First-principles data

At the ωB97X-D3(BJ) level, gaseous SiH3O (name: siloxy radical) shows a shortest Si-H bond length of 1.482 Å, a longest Si-H bond length of 1.487 Å and a Si-O distance of 1.668 Å.

At the ωB97X-D3(BJ) level, gaseous c-Si5H10⁺ (doublet, cation of: cyclopentasilane) shows a shortest Si-H bond length of 1.478 Å, a longest Si-H bond length of 1.491 Å, a shortest Si-Si bond length of 2.328 Å and a longest Si-Si bond length of 2.445 Å.